According to HSE06, ordered Rb₀.₅Li₀.₅NO₃ [P1] has a theoretical band gap of 5.1 eV.
At the HSE06 level, TlTaBr₆ [I4̄] shows a theoretical band gap of 2.9 eV.
According to HSE06, Cs2CeAt6 [I4/m] has a theoretical band gap of 1.5 eV.
According to HSEsol, Rb₂AgCl₃ [Pnma] has a theoretical band gap of 4.4 eV.
At the HSE06+D3 level, IrPSe [Pbca] shows a theoretical band gap of 2.3 eV.
At the HSE06 level, diantimony pentoxide (Sb₂O₅) [C2/c] shows a theoretical band gap of 2.3 eV. Experiment gives Sb2O5 (phase not stated) a band gap of 3.0 eV (anodic passive film on the metal).
According to r2SCAN+rVV10, Sc2Sb [I4/mmm] has a theoretical band gap of 0.0 eV.
At the HSE06 level, copper indium thiophosphate (CuInP₂S₆) [P31c] shows a theoretical band gap of 2.5 eV.
According to HSE06, Li2YAlO4 [I-42m] has a theoretical band gap of 6.9 eV.
According to r2SCAN+D4, Ac₂SiI₂ [R3̄m] has a theoretical band gap of 0.6 eV.
At the HSE06 with spin-orbit coupling level, MoTeSe [P6̄m2] shows a theoretical band gap of 0.6 eV.
At the r2SCAN level, vanadia (V₂O₅) [I2₁3] (NM calculation) shows a theoretical band gap of 3.4 eV. When V2O5 (Pmmn) is measured, the band gap is 2.3 eV.